Calculated properties

We ran r2SCAN meta-GGA on Mg₂AgGaTe₄ (I-42m, No. 121) (uniaxially strained by +4.5% along [001]) and found that its lowest optical phonon at the zone centre (negative if imaginary) is 41.97 cm⁻¹.
We ran DFT (PBEsol) on La₂InFeO₆ (R-3, No. 148) (remark: not the ground state; doubtful) and found that its electron effective mass is 3.63 electron masses.
We ran r2SCAN meta-GGA on Ga₂AlPAs₂ (I-4m2, No. 119) (biaxially strained by +0.8% in the (001) plane) and found that its energy relative to the unstrained cell is 1.050 meV/atom and its mean in-plane stress, positive in tension is 1.016 GPa.
We ran DD-PBE0 on Cs2PtH4 (I4/mmm) and found that its theoretical band gap is 4.89 eV.
When Al₆PAs₅ (P-4m2, No. 115) is calculated with r2SCAN meta-GGA, the lattice constant a is 3.992 Å, the lattice constant c is 16.93 Å, the density is 3.494 g/cm³ and the mean distance to the nearest neighbour is 2.440 Å.
We ran DFT (PBEsol) on Zn4SSeTe2 (P3m1) and found that its theoretical smallest direct gap is 0.445 eV.
We ran PET-OMAD-S (machine-learned potential) on BSi₂P (I-42d, No. 122) and found that its volume is 15.0 Å³ per atom.
When TiHf2Ge6 (C222) is calculated with SevenNet-0 (machine-learned potential), the elastic Debye temperature is 280.2 K.
We ran DFT (PBEsol) on V3C4 (Immm) (on the lattice of V3B4) and found that its theoretical band gap is 0.00 eV.
When Y₃O₄I (P4/mmm, No. 123) is calculated with r2SCAN meta-GGA, the electron effective mass is 0.84 electron masses.
We ran PBEsol+SOC on chalcopyrite AgFeSe₂ and found that its largest spin moment on one atom is 3.124 μB and its largest orbital moment on one atom, in size is 0.082 μB.
As measured, TiO2 (rutile, P42/mnm) has a formation enthalpy of -944.75 kJ/mol, or -3.2639 eV/atom (298.15 K, oxygen combustion calorimetry). When hollandite TiO₂ (I4/m, No. 87) is calculated with r²SCAN+D3(BJ) (remark: doubtful: it includes the strain energy of another functional's geometry), the formation energy is -3.26 eV per atom.
We ran HSE06 hybrid DFT on Sc₃GaAlN₅ (R3m, No. 160) (+3% strain along [0001], no Poisson relaxation) and found that its theoretical band gap is 3.25 eV.
We ran BEEF-vdW on AuGaS₂ (I-42d, No. 122) (cell parameters taken from AgGaS₂) (remark: without LO-TO splitting) and found that its highest zone-center phonon is 324 cm⁻¹.
We ran DFT (PBEsol) on Ti₃Ir₂NiZn₃ (P-62m, No. 189) (cell parameters taken from Ti₃Ir₂NiAl₃) (remark: doubtful: the average over energy may be far from the value at the Fermi level itself, and can even change the other way) and found that its density of states within about 0.2 eV of the Fermi level is 0.731 states/eV per atom.
When BaPb₂O₃ (Immm, No. 71) is calculated with Hartree-Fock+SOC (remark: without LO-TO splitting), the highest zone-center phonon is 334 cm⁻¹.
We ran r²SCAN+SOC on MgTiPt2 (P4/mmm) and found that its magnetic moment is 0.15 μB per atom.
We ran HSE06 hybrid DFT on TaTi2C3 (P-6m2) and found that its theoretical band gap is 0.00 eV.
We ran vdW-DF-C09 on NaRb4NBr2 (R-3m) and found that its density of states within about 0.2 eV of the Fermi level is 0.615 states/eV per atom.
We ran LAK on Cu₄In₃AuSn₄ (I-42m, No. 121) (remark: doubtful) and found that its density of states within about 0.4 eV of the Fermi level is 0.348 states/eV per atom.
When Ta₂TiSi₂C₅ (P3m1, No. 156) is calculated with rMS-RPBEl (remark: doubtful: it includes the strain energy of another functional's geometry), the formation energy is -0.03 eV per atom.
When LaNi4Cu (F-43m) is calculated with DFT (PBEsol) (remark: without LO-TO splitting), the highest zone-center phonon is 313 cm⁻¹.
When MgMnNi₄Au₂N₂ (I4/mmm, No. 139) (under biaxial strain of -3% in the (100) plane, other dimensions fixed) is calculated with r²SCAN+rVV10 (remark: not the ground state), the magnetic moment is 0.38 μB per atom.
We ran HSE06 hybrid DFT on Pd₂CoAu (P4/mmm, No. 123) and found that its volume is 15.0 Å³ per atom.